Calculated properties

clean rutile TiO2(110), ordered monolayer of the phosphonic acid C2H7O3P (R-PO(OH)2 → RPO3H* + H*, R = ethyl, H* on a surface anion) by BEEF-vdW on rev-vdW-DF2 geometries (remark: not checked against measurements; sensitive to the slab's thickness; a small difference, which magnifies errors; at one density or more, protons moved, so the layer isn't quite the equation's product) -> reaction energy per added molecule (on going from 2.61 to 3.49 per nm², negative if favourable) -1.1 eV
(110) face of bare tantalum, ordered monolayer of the phosphonic acid C11H23O3P (R-PO(OH)2 → RPO3H* + ½ H2, R = undec-10-enyl) by optB88-vdW on rev-vdW-DF2 geometries (remark: not checked against measurements; a small difference, which magnifies errors) -> reaction energy per added molecule (on going from 3.72 to 4.35 per nm², negative if favourable) -4.3 eV, reaction energy per added molecule (on going from 4.35 to 5.21 per nm², negative if favourable) -3.0 eV